## Pb2SnCl6 (P-62m)
r²SCAN+rVV10 results
net magnetic moment: 0.00 μB/atom

## Nb6PdAu (Pm-3)
r²SCAN+rVV10, from the optical spectrum results
plasma energy of the free electrons: 3.37 eV

## NaSbSe2 (Cc)
r²SCAN+rVV10 results
net magnetic moment: 0.00 μB/atom

## Li4H3 (P-3m1)
rev-vdW-DF2 results
formation energy: -0.35 eV/atom